First-principles data

- elementary step RhCl(CO)₂* → Rh(CO)₂* + Cl* on NH-covered Rh(111) with 6.0 preadsorbed NH per nm², 1.01 nm² of surface per periodic cell: harmonic transition-state theory on optB88-vdW//rev-vdW-DF2 (remark: the same calculation in rev-vdW-DF2 missed its lab check on clean surfaces' barriers; the barrier may be too high, as the path starts above the reactants' lowest state; the saddle has no imaginary mode on a rigid slab; may be too fast, as any rise to the separated fragments isn't counted) log10 of the reaction probability per collision from the gas (300 °C, if the layer doesn't block it) 0.0
- (101̄0) face of beta-Si₃N₄ bearing 4.5 NH₂ and 4.5 NH species per square nanometre, Cl atom (in Cl3Hf; bonded to Hf) of the adsorbed product of the step N-H* + HfCl4 → N-HfCl3* + HCl, adsorbed at an areal density of 0.76/nm²: HSE06 ΔSCF on r²SCAN+rVV10 geometries (remark: not checked against measurements; the product may have lower forms) core-level Cl 2p3/2 binding-energy shift (relative to Cl bonded to Hf in gaseous HfCl4) -2.35 eV
- amorphous SiO2 with 4.1 OH per nm², W atom (in a molecule with no bond to the surface; bonded to 6 C) of intact adsorbed W(CO)6, coverage 0.69 per nm²: r²SCAN ΔSCF on r²SCAN+rVV10 geometries (remark: its lab check passed, but had no case like this; one small patch, and a learned potential made the glass; the surface is metastable, as it has a lower form; its calibration, in a metal, may not carry over; less sure for a transition metal in a compound) core-level W 4f7/2 binding energy (from the vacuum level of the adsorbate-free surface, calibrated to one measured line) 37.57 eV
- product adduct in the gas-phase ligand-exchange reaction of RuOF₄ with AlH₃ to give RuH(O)F₃ and AlH₂F, total electron spin 0: ωB97M-V//ωB97X-D3(BJ) (remark: not checked against measurements) enthalpy at 298 K relative to the separated reactants -343.4 kJ/mol
- reaction Ru(PhEt)(chd)* → Ru(PhEt)* + chd* on Ru(0001), PhEt: ethylbenzene, chd: 1,3-cyclohexadiene: harmonic transition-state theory on rev-vdW-DF2 (remark: this method missed its lab check on barriers; the path may rise further; only an estimate, as no saddle converged) log10 of the forward rate constant in s⁻¹ (200 °C) -4.5, log10 of the forward rate constant in s⁻¹ (300 °C) -1.4, log10 of the forward rate constant in s⁻¹ (400 °C) 0.8, log10 of the backward rate constant in s⁻¹ (300 °C, per site at unit coverages) -21.2, log10 of the reaction probability per collision from the gas (300 °C) -2.2
- a-SiOₓ (x = 1.75, Si₄₀O₇₀ model), reaction Si-O + NH3 → Si-NH2 + H-O of one molecule with one Si-O bond, one typical 1.63 Å bond, attacked Si coordination: 3 O + 1 Si, leaving O coordination: 2 Si, angle at leaving O: 147°: transition-state theory on r²SCAN+rVV10 (remark: not checked against measurements; the glass is a bond-switching model; other bonds change too; may be several orders of magnitude too high; the attacked bond doesn't fully break; no tunnelling or back reaction) log10 of the rate per bond in s⁻¹ (in equilibrium with the gas at 1 bar, 25 °C) -27.5
- Al (aluminum) (No. 225), Nᵢ diffusion, p(NH₃) = p(H₂) = 1 bar, assuming a dilute solution and no compound formation: r²SCAN + harmonic transition-state theory (remark: this method missed its lab check on diffusivities; beyond the dilute limit, so only a formal value) log10 of the permeability in atoms/(m s) (100 °C) 12.1, log10 of the permeability in atoms/(m s) (400 °C) 17.6, log10 of the permeability in atoms/(m s) (800 °C) 20.3
- single gas-phase pair of neutral Mn and Mo atoms, lowest electronic state found, head-on collision, vs. center-of-mass energy: scalar-relativistic r²SCAN (remark: not checked against measurements) distance of closest approach (at 1 eV) 1.664 Å, distance of closest approach (at 3 eV) 1.533 Å, distance of closest approach (at 10 eV) 1.378 Å, distance of closest approach (at 30 eV) 1.207 Å, distance of closest approach (at 100 eV) 0.991 Å, distance of closest approach (at 300 eV) 0.794 Å
- bare Cu(100), 1.01 nm² cell: rev-vdW-DF2//r²SCAN+rVV10 work function 4.76 eV
- the gas-phase dissociative ionization e⁻ + MoCl2(OMe) → MoCl2 + OCH3⁺ (rearranged) + 2 e⁻: r²SCAN-D4//ωB97X-D3(BJ) (remark: not checked against measurements) thermochemical threshold energy at 0 K 11.22 eV
- antipolar orthorhombic (Pbca) HfO2 with Si on 12.5% of the cation sites, with the dopants clustered on neighbouring sites, stress-free, Hf28Si4O64 cell: DFT-PBEsol (remark: not checked against measurements) shortest edge of the pseudocubic cell 4.962 Å, middle edge of the pseudocubic cell 5.011 Å, longest edge of the pseudocubic cell 5.175 Å
- CrB-type ZrAl (Cmcm), r2SCAN structure, axes a < c < b: r²SCAN + spin-orbit coupling + Boltzmann transport with a constant mean free path (remark: the same calculation in r2SCAN missed its lab check; so anisotropic that a polycrystal's value can lie far from the mean) ordinary weak-field Hall coefficient at 295 K (negative if electron-like) (field along a) 12.2 ×10⁻¹⁰ m³/C, ordinary weak-field Hall coefficient at 295 K (negative if electron-like) (field along b) 1.28 ×10⁻¹⁰ m³/C, ordinary weak-field Hall coefficient at 295 K (negative if electron-like) (field along c) 1.34 ×10⁻¹⁰ m³/C, ordinary weak-field Hall coefficient at 295 K (negative if electron-like) (averaged over directions) 4.94 ×10⁻¹⁰ m³/C
- aqueous [Mn(NH₃)₄(H₂O)₂]³⁺ ion, octahedral geometry, quintet state: ωB97M-V/SMD//B3LYP-D4 with no outer waters intrinsic atomic orbital charge on Mn 1.67 e, mean intrinsic atomic orbital charge per ammonia ligand 0.28 e, mean intrinsic atomic orbital charge per water ligand 0.09 e, intrinsic atomic orbital charge on the most positive H 0.439 e, spin population on Mn 4.03
- a single Ag adatom at a close-packed step of Mo(110): transition-state theory on PBEsol with r²SCAN+rVV10's prefactor (remark: the same calculation in r2SCAN+rVV10 missed its lab check on barriers) rate per path of hopping along the step's foot (25 °C) 2e+08 s⁻¹, rate per path of hopping along the step's foot (100 °C) 1.2e+09 s⁻¹, rate per path of hopping along the step's foot (250 °C) 8.6e+09 s⁻¹, rate per path of hopping along the step's foot (400 °C) 2.6e+10 s⁻¹
- L12 Cu₃Au (No. 221), r2SCAN-relaxed structure: HSE06 + Boltzmann transport with a constant relaxation time (remark: the same calculation in r2SCAN missed its lab check on Hall coefficients for a constant mean free path; the mean Hall coefficient's sign depends on the scattering that is assumed) ordinary weak-field Hall coefficient at 295 K (negative if electron-like) 0.467 ×10⁻¹⁰ m³/C
- clean TiN(100) slab, Zr atom (bonded to 4 Cl, and to N of the surface) of intact adsorbed ZrCl4, adsorbed at an areal density of 0.86/nm²: r²SCAN+rVV10 bond length Zr-Cl 2.49 Å, bond length Zr-N (to the surface) 2.07 Å, height above the adsorbate-free surface's top heavy atom 2.2 Å
- m-hafnium oxide, Te-on-O substitution (Te_O), 3-coordinate O site, mean O–Hf bond length 2.08 Å, spin-only moments 0 μB (charge +2) and 1 μB (charge +1): HISS (remark: it has rearranged away from the named sites; one charge is never the lowest (negative U); such values missed their lab check) relaxation energy (charge +2, from the geometry of charge +1) 1.83 eV, Huang Rhys factor (charge +2, from the geometry of charge +1) 72, effective phonon energy (charge +2, along the +2/+1 configuration coordinate) 23 meV, relaxation energy (charge +1, from the geometry of charge +2) 1.92 eV, Huang Rhys factor (charge +1, from the geometry of charge +2) 90, effective phonon energy (charge +1, along the +2/+1 configuration coordinate) 19 meV
- RuAl (ruthenium aluminide) (No. 221), under uniaxial compression along [110], all other stress components relaxed: RPBE (remark: not checked against measurements; in r2SCAN an instability sets in before the peak) ideal compressive strength (first peak of the true stress) 32.8 GPa, engineering compressive strain at the peak stress 14 %
- Al₃Sc (scandium trialuminide) (No. 221), H in an interstitial position (Hᵢ): r²SCAN + defect scattering theory (remark: not checked against measurements; another form has nearly the same energy) residual resistivity in the dilute limit 2.11 μΩ cm per at.%
- gas-phase reaction La(NEtMe)3 + NH3 → La(NH2)(NEtMe)2 + HNEtMe: CCSD(T)//PBE0-D3(BJ) (remark: not checked against measurements) reaction enthalpy at 298 K 0.9 kJ/mol
- Hf₀.₅Zr₀.₅O₂:(Y,F) in the polar Pca2₁ phase, 6.25% cation-site Y and 3.12% anion-site F, no applied stress, Hf₁₅Zr₁₅Y₂O₆₂F₂ quasirandom supercell (one configuration), homogeneous reversal via polar-spacer layer interchange: DFT-r2SCAN (remark: not checked against measurements) switching barrier 70.9 meV per formula unit, energy of the reversed state relative to the start, with the dopants left in place 35.1 meV per formula unit, spontaneous polarization (half the charge switched along c) 49.0 μC/cm²
- parallel bilayer of SnS2 on ZrS2 in AbC CaB stacking, stacking sequence read from the bottom up, capital letters denote anions, lattice-matched by strain: optB86b-vdW (remark: not checked against measurements; sensitive to the choice of valence shells) energy relative to AbC AbC stacking 79.22 meV per unit cell, interlayer spacing between the facing atomic planes 3.544 Å
- Ta2Si (I4/mcm), jump of one host Ta atom into a neighboring Ta vacancy, 2.94 Å jump with fractional vector -0.17, 0.17, 0.5: LAK + a wind-force scattering model (remark: the same calculation in r2SCAN missed its lab check; the calculated sign isn't robust; its sign is often wrong in transition metals) electron-wind coefficient K, the wind's effective charge times the resistivity (negative if pushed along the electron flow) (current along the jump) 31 μΩ cm
- interstitial H in amorphous InGaZnO₄ (cooling rate of 270 × 10¹² K/s), mean value over the sites: HSE06 (relaxed in HSE06) + transition-state theory with r²SCAN prefactors (remark: a learned potential made the glass; not checked against measurements; only 14 of 32 sites gave a value; in r2SCAN it would probably ionise first at some sites; a larger cell would probably lower r2SCAN's barrier at some sites) log10 of the lowest-barrier hop's rate per second (charge -1, from H on metal to a hydroxyl, at 100 °C) -0.1, log10 of the lowest-barrier hop's rate per second (charge -1, from H on metal to a hydroxyl, at 250 °C) 3.7, log10 of the lowest-barrier hop's rate per second (charge -1, from H on metal to a hydroxyl, at 400 °C) 5.9
- hexagonal lanthanum oxide (No. 164), oxygen divacancy (V_O–V_O), charge +1, spin 1/2, on the O site with 6 La at a mean 2.73 Å and the O site with 4 La at a mean 2.39 Å, about Cs symmetry, nucleus: O with 6 La at 2.59 to 2.82 Å, 2.59 Å from the atom with the most spin: DD-PBE0 on HSE06 geometries isotropic ¹⁷O hyperfine coupling a -5.63 MHz, axial ¹⁷O hyperfine coupling b (A∥ = a + 2b) -1.00 MHz, quadrupole coupling eQVzz/h of ¹⁷O 0.57 MHz, net spin on the atom (in its Voronoi cell) 0.007 electrons
- H-covered 4H-SiC(0001), reaction CH3(g) + H* → CH4(g) (abstraction by a radical) at a surface Si atom, 0.98 nm² cell: transition-state theory on HSE06-D3(BJ)//r²SCAN+rVV10 (remark: r2SCAN+rVV10 missed its lab check on barriers) log10 of the rate of crossing the barrier in s⁻¹ (from the gas at 1 Torr, per free site, 1100 °C) 4.3, log10 of the rate of crossing the barrier in s⁻¹ (from the gas at 1 Torr, per free site, 1350 °C) 4.4, log10 of the rate of crossing the barrier in s⁻¹ (from the gas at 1 Torr, per free site, 1600 °C) 4.5
- Al₃Ti (titanium trialuminide) (No. 139), (101) slab, outer planes as cut: Al/Ti/Al/Al at depths of 0.0/0.9/1.8/2.6 Å, axes: 3.8 × 3.8 × 8.6 Å: RPBE//rev-vdW-DF2 (remark: not checked against measurements) work function 4.26 eV
- the gas-phase dissociative ionization e⁻ + C2F5Br → C2F5 + Br⁺ + 2 e⁻, parent molecule: bromopentafluoroethane: r²SCAN-D4//ωB97X-D3(BJ) thermochemical threshold energy at 0 K 14.65 eV
- intermediate in the aqueous cleavage of the Si-H bond of Si(SiH3)(PH2)(OH)-H (a cluster model of silicon with phosphorus) by HF2⁻, 3 further explicit waters, etchant at 1 mol/L, associative path; at this point: adduct: B3LYP-D4/C-PCM Si-H distance (bond to the leaving group) 1.485 Å, Si-F distance (new bond) 1.842 Å, angle between the new bond and the bond to the leaving group 87 degrees
- complex of one aluminum vacancy and one oxygen atom substituting for nitrogen at the (112̄0)-oriented 180° domain wall of wurtzite AlN, armchair inversion domain boundary, charge state -2, defect pair at (0.333, 0.667, 0) and (-0.333, 0.333, 0) in the nonpolar parent cell, wall area 107 Å² per pair, wall kept planar during motion: LDA on r²SCAN+rVV10 geometries (remark: not checked against measurements) barrier for the same area of wall without the defect 1.946 eV
- gaseous Mg(EtCp)2, name: bis(ethylcyclopentadienyl)magnesium: ωB97M-V//ωB97X-D3(BJ) C 2p share of the orbital emptied by vertical ionization 95 %, root-mean-square radius of the orbital emptied by vertical ionization 2.6 Å
- one Mo atom on unsupported monolayer h-BN with one missing B atom: rev-vdW-DF2 on r²SCAN+rVV10 geometries (remark: not checked against measurements; leaving the opening costs more) barrier to pass through the sheet from where it lands 2.09 eV